| Compound | Symmetry | Method | Remark | Log moment slope with log volume | Hydrostatic bulk modulus [GPa] |
|---|---|---|---|---|---|
| MnAl2 | Cmmm | DFT-r2SCAN | - | 1.20 | 94.0 |
| Zr3Zn3Ga | Imm2 | DFT-r2SCAN | - | 4.12 | 113 |
| FeCo2Zn | P4/mmm | DFT-r2SCAN | - | 0.60 | 174 |
| Hf2Ni3Rh3 | Pmmm | DFT-r2SCAN | - | 1.45 | 211 |
| GaAl2CrS6 | C2/c | DFT-r2SCAN | - | 0.34 | 83.6 |
| Co3Ni4Pt2 | C2/m | DFT-r2SCAN | - | 0.51 | 219 |
| V3Ni4Si4 | Immm | DFT-r2SCAN | - | 1.99 | 173 |
| Mg2Ni3Ir | R-3m | DFT-r2SCAN | - | 12.5 | 155 |
| MnFeGe | P-62m | DFT-r2SCAN | - | 0.65 | 144 |
| SmCo4B4 | P42/n | DFT-r2SCAN | 4f moments left out | 20.2 | 204 |
| CoRhIr4 | Pmmn | DFT-r2SCAN | - | 1.70 | 322 |
| GdOs2Si2 | I4/mmm | DFT-r2SCAN | - | 0.04 | 171 |
| MoPt2-type CrNi2 | Immm | DFT-r2SCAN | - | 1.87 | 181 |
| ZrFe6Sn6 | P6/mmm | DFT-r2SCAN | - | 0.70 | 114 |
| Ti6WCo5 | Immm | DFT-r2SCAN | - | 2.47 | 161 |
| Sc2Co2Ga | Immm | DFT-r2SCAN | - | 3.31 | 114 |